Computed values

ordered CdAs0.5P1.5 [#5] was studied in PET-MAD-S 1.6 (machine-learned potential), where its average lattice thermal conductivity at 300 K equals 4.035 W/(m K) and its isotopically pure lattice thermal conductivity κ_pure at 300 K, averaged over x, y and z equals 4.086 W/(m K).

Within GGA-PBEsol, Cd3Hg2Te5 [I-4m2] (remark: doubtful: two programs disagree under PBEsol) is found to have an average lattice thermal conductivity at 300 K of 1.751 W/(m K), a phonon thermal conductivity perpendicular to the c-axis at 300 K of 1.925 W/(m K) and an isotopically pure lattice thermal conductivity κ_pure at 300 K, averaged over x, y and z of 1.758 W/(m K).

Within r²SCAN, Cd4SO3 [#215] is found to have an average lattice thermal conductivity at 300 K of 6.702 W/(m K) and an isotopically pure lattice thermal conductivity κ_pure at 300 K, averaged over x, y and z of 6.850 W/(m K).

Within r²SCAN, zinc-blende AlSb is found to have an average lattice thermal conductivity at 300 K of 63.49 W/(m K) and an isotopically pure lattice thermal conductivity κ_pure at 300 K, averaged over x, y and z of 67.31 W/(m K). Experimentally, it has a thermal conductivity of 60 W/(m K) (sphalerite, 300 K).

Within PET-MAD-S 1.6 (machine-learned potential), MgCd2SeTe2 [#8] (at 2 GPa) is found to have an average lattice thermal conductivity at 300 K of 3.814 W/(m K) and an isotopically pure lattice thermal conductivity κ_pure at 300 K, averaged over x, y and z of 3.876 W/(m K).

monoclinic ZrO2 [P21/c] was studied in PET-OMat-S (machine-learned potential), where its average lattice thermal conductivity at 300 K equals 8.395 W/(m K) and its isotopically pure lattice thermal conductivity κ_pure at 300 K, averaged over x, y and z equals 8.469 W/(m K). Measurements on it find a thermal conductivity of 7.1 W/(m K) (monoclinic, ceramic, 298 K).

ordered Na2Se0.25S0.75 [#221] was studied in PET-MAD-S 1.6+D3(BJ) (machine-learned potential), where its average lattice thermal conductivity at 300 K equals 5.295 W/(m K) and its isotopically pure lattice thermal conductivity κ_pure at 300 K, averaged over x, y and z equals 5.336 W/(m K).

Within r²SCAN, LiScAuAl [#216] is found to have an average lattice thermal conductivity at 300 K of 9.427 W/(m K) and an isotopically pure lattice thermal conductivity κ_pure at 300 K, averaged over x, y and z of 9.534 W/(m K).